First-principles data

monoclinic HfO₂, vanadium-on-Hf substitution, charge 0, spin 1/2, about C1 symmetry, nucleus: O with 3 Hf at 2.14 to 2.25 Å and 1 V at 2.18 Å, 2.18 Å from the atom with the most spin
functional: DD-PBE0 on HSE06 geometries
isotropic hyperfine interaction with the oxygen-17 nucleus: 2.49 MHz
anisotropic ¹⁷O hyperfine coupling constant b (A∥ = a + 2b): -2.58 MHz
oxygen-17 quadrupole coupling constant (QCC): -1.88 MHz
spin-up minus spin-down electron count in the atom's Voronoi cell: 0.004 electrons

α-cristobalite SiO₂ (101) with a trimethylsiloxy grafting density of 2.4 nm⁻² and a surface OH density of 2.4 nm⁻², N atom (in a molecule with no bond to the surface; bonded to 3 H; accepting an H bond from O, donating an H bond to O) of intact adsorbed NH3, adsorbate coverage of 0.61 per nm²
functional: PBEsol ΔSCF on r²SCAN+rVV10 geometries
remark: its lab check passed, but had no case like this; one of several forms of this termination
N 1s binding energy (referenced to the vacuum level of the adsorbate-free surface, calibrated to one measured line): 404.39 eV

reaction Mo((CH3)3CN)2(N(CH3)2)2* → Mo((CH3)3CN)2(CH3NCH2)(N(CH3)2)* + H* on Mo(110) precovered with 2.3 (CH3)3CN per nm², in-plane cell area 1.75 nm²
functional: RPBE//rev-vdW-DF2
remark: the reactant is unbound in this method, so this means little
Ea from the adsorbed reactant: 1.02 eV

a single Cr adatom on bare RuAl(110)
functional: r²SCAN+rVV10
remark: this method missed its lab check on metal adatoms; the program warned about an electronic state; the slab's magnetism may be an artefact
adsorption energy relative to the free atom (negative = bound): -3.114 eV

I/Si(100)-(2×1) with I-Si-Si-I dimers, etch step (*Si)2(*SiI)SiI + MeOH(g) → (*Si)2(*SiI)Si(OCH3) + HI(g) (MeOH replacing I), simulation cell of 1.18 nm²
functional: RPBE//r²SCAN+rVV10
remark: not checked against measurements; includes the strain of a crowded layer
adsorption energy of the pre-reaction complex (negative if exothermic): 0.04 eV
net energy change from isolated reactants to isolated products: 0.02 eV
rxn energy (sep. reactants → sep. products, best site found): -0.07 eV

a single Hf adatom at a B step (with a triangular microfacet) of Rh(111)
functional: r²SCAN+rVV10
remark: the slab's magnetism may be an artefact
E(step foot) − E(terrace): -0.906 eV

reaction in which two HF molecules split the Si–O bond of Si(CH₃)(OH)₂–OSi(OH)₃ (a cluster model of a low-dielectric-constant organosilicate) in water, 3 additional explicit water molecules, 1 M preassociated etchant, associative pathway
functional: r²SCAN-D4/SMD//B3LYP-D4
remark: this method missed its lab check
free energy of activation ΔG_act (25 °C, max. rise from reactants or any prior minimum): 62.9 kJ mol⁻¹
log10 k (Eyring, per bond, k in s⁻¹, 25 °C, 1 M preassociated etchant): 1.8

tetragonal ZrO₂:Ge,Ce (P42/nmc, 3.12% Ge and 3.12% Ce relative to all cations), no applied stress, one SQS realization with cell contents Zr₃₀GeCeO₆₄
functional: r²SCAN+rVV10
effective coordination number of Ge: 4.0
average bond length of Ge: 1.792 Å
effective coordination number of Zr: 6.7
average bond length of Zr: 2.154 Å
effective coordination number of Ce: 7.7
average bond length of Ce: 2.297 Å

amorphous Ga₂O₃ (a-Ga₂O₃), O atom (bonded to 3 Ga; 2.81 Å from the defect) at interstitial H (charge -1; as H on metal; nearest metals Ga at 1.6 Å, Ga at 2.0 Å, Ga at 2.7 Å, Ga at 2.9 Å and Ga at 2.9 Å)
functional: r²SCAN
remark: such values missed their lab check; a learned potential made the glass; usually not the lowest form at this charge
¹⁷O NMR quadrupolar coupling parameter C_Q: 6.32 MHz
EFG asymmetry parameter η: 0.40

supported Mn_3 cluster on bare InP(110), before reaction with the surface
functional: PBEsol
remark: the same calculation in r2SCAN+rVV10 missed its lab check; an atom lies within the surface; rests on an intact structure that is metastable against reacting with the surface; the flat form isn't level
energy of the non-flat (heaped or upright) geometry referenced to the flat-lying geometry: 0.06 eV

hydroxylated α-Al2O3(0001), with 15.3 bridging OH per nm², adsorbed product of the step O-H* + O-SiH(NMe2)2* → (O)2SiH(NMe2)* + HNMe2 (earlier: SiH(NMe2)3 binds at O-H and loses NMe2 as HNMe2), coverage 0.73 per nm²
functional: r²SCAN on r²SCAN+rVV10 geometries
remark: the product may have lower forms
adsorption-induced vacuum level shift ΔE_vac (relative to the surface without adsorbate): 0.24 eV

grain-boundary diffusion of Si along the Σ11 (113)[11̄0] symmetric tilt boundary of fcc Ir
functional: r²SCAN
remark: this method missed its lab check
activation energy for diffusion along [11̄0] (including any defect formation energy): 2.70 eV
activation energy for diffusion along [332̄] (including any defect formation energy): 3.22 eV
activation energy difference relative to bulk diffusion, along the easiest direction: -0.51 eV
Qgb − Qv + E_seg (minimum over directions, E_seg < 0 for segregation): -1.05 eV